Calculated properties

With r2SCAN+rVV10, we obtain for TlCu2OsCl8 [P-1, no. 2] an absolute local spin moment on Cu including SOC of 0.31 μB and an absolute local spin moment on Os including SOC of 1.08 μB. Calculations on La2RhAuCd4 [Amm2, no. 38] with r2SCAN meta-GGA yield a Bader volume averaged over La sites of 23.4 Å^3, a Bader volume averaged over Rh sites of 22.7 Å^3, a Bader volume averaged over Au sites of 25.7 Å^3 and a Bader volume averaged over Cd sites of 23.4 Å^3.